Computed values

Calculations on PdAu8Al6 (space group R-3) with r2SCAN meta-GGA yield a formation energy of -0.39 eV/atom.
Calculations on Li2CuN (space group Pnma, no. 62) with r2SCAN meta-GGA yield a nearest neighbours (Cu–N) of 1.83 Å and a nearest neighbours (Li–N) of 2.06 Å.
With r²SCAN+rVV10, we obtain for TlGdZnSe3 (space group Cmcm, no. 63) a field gradient Vzz (Tl) of 2.79 ×10²¹ V/m², a field gradient's asymmetry (Tl) of 0.94, a field gradient Vzz (Gd) of 5.73 ×10²¹ V/m², a field gradient's asymmetry (Gd) of 0.15, a quadrupole coupling size (Gd) of 176 MHz and a highest NQR line (Gd) of 88.3 MHz.
Calculations on C14H16O2 (space group P-1, no. 2) with r²SCAN+rVV10 yield an energy above hull of 165 meV/atom, a cohesive energy of 4.87 eV/atom and a density of 1.42 g/cm³.
Calculations on CaGeSe2 (space group Pmc21) with r2SCAN meta-GGA yield a formation energy of -1.22 eV/atom.
With r²SCAN+rVV10, we obtain for potassium hexabromoselenate (space group P4/mnc, no. 128) an energy above hull of 0.0 meV/atom, a cohesive energy of 2.51 eV/atom and a density of 3.83 g/cm³.
Calculations on NaPmCr2O8 (space group I-4m2, no. 119) with r2SCAN meta-GGA (remark: 4f levels left out) yield a calculated least direct gap of 2.51 eV.
With r2SCAN meta-GGA, we obtain for ZrCoP (space group P21/m) a colour CIELAB (L*) of 77, a colour CIELAB (a*) of 2, a colour CIELAB (b*) of 2 and a colour CIELAB (C*) of 3.
With r2SCAN meta-GGA, we obtain for Li4DyY3S8 (space group R-3m) a distance to the next valence band of 0.07 eV.
Calculations on MnRuIrSn (space group F-43m) with r2SCAN meta-GGA yield an absorption of a small sphere in water (400 to 700 nm) of 10 μm²/μm³ and an absorption of a small sphere in water (700 to 1350 nm) of 5.3 μm²/μm³.
Calculations on BaMg3Al (space group P2_1/m, no. 11) with r2SCAN meta-GGA yield a bulk modulus of 28 GPa.
Calculations on Ca2CuAg (space group P4/mmm) with r2SCAN meta-GGA yield an interband ε2 (3 eV) of 5.3 and an interband ε2 (5 eV) of 3.0.
With r²SCAN+rVV10, we obtain for Ba2Zn2Bi3 (space group Cmcm, no. 63) an electrons per atom (filled shells, Ba 5p) of 6.0, a band centre from the Fermi level (filled shells, Ba 5p) of -14.18 eV, an electrons per atom (filled shells, Zn 3d) of 10, a band centre from the Fermi level (filled shells, Zn 3d) of -7.61 eV, an electrons per atom (filled shells, Bi 6s) of 1.9 and a band centre from the Fermi level (filled shells, Bi 6s) of -10.92 eV.
With r2SCAN meta-GGA, we obtain for ytterbium oxyselenide (space group P-3m1, no. 164) a sizes of spin moments (with spin-orbit coupling, Yb) of 0.74 μB and a net spin moment (with spin-orbit coupling) of 1.60 μB per formula unit.
Calculations on Sc4Ir7Ge6 (space group Im-3m) with r2SCAN meta-GGA yield a states at the Fermi level per eV per atom of its element (Sc 3d) of 0.44, a states at the Fermi level per eV per atom of its element (Ir 5d) of 0.48, a states at the Fermi level per eV per atom of its element (Ge 4s) of 0.009 and a states at the Fermi level per eV per atom of its element (Ge 4p) of 0.12.
With r²SCAN+rVV10 shifted to the HSE06 gap, we obtain for SnTeS4 (space group P2/m, no. 10) a refractive index at 589 nm (at 24° from c) of 3.68, a refractive index at 589 nm (at 24° from a) of 3.94 and a refractive index at 589 nm (along b) of 4.88.
With r2SCAN meta-GGA, we obtain for Ca2Pt2P (space group C2/c, no. 15) a reflectance (450 nm) of 42 %, a reflectance (550 nm) of 42 %, a reflectance (633 nm) of 43 % and a reflectance (650 nm) of 45 %.
Calculations on Y3GeS2 (space group Immm, no. 71) with r2SCAN meta-GGA yield a permittivity at 633 nm (ε1) of 5.6 and a permittivity at 633 nm (ε2) of 7.2.
Calculations on CuRe2O8·4H2O (space group P-1) with HSE06 hybrid DFT yield a sizes of the largest moments within atomic spheres (Cu) of 0.80 μB.
With r2SCAN meta-GGA, we obtain for NiAs-type CuSn (space group P6_3/mmc, no. 194) a states at the Fermi level of 0.31 per eV per atom.
With r2SCAN meta-GGA, we obtain for triiron boride (space group Cmcm, no. 63) a log moment slope with log volume of 0.67 and a hydrostatic bulk modulus of 210 GPa.
With r²SCAN+rVV10, we obtain for C18H14ClNO4 (space group P-1, no. 2) a volume of 9.7 Å³/atom.
With r²SCAN+rVV10, we obtain for K2CaCdAs2 (space group P-4m2) an electron mass (in the ab plane) of 0.14 m_e and an electron mass (along c) of 0.19 m_e.
With r²SCAN+rVV10, we obtain for CaHPO3·H2O (space group P2_1/c, no. 14) a mean electron effective mass of 1.90 m_e.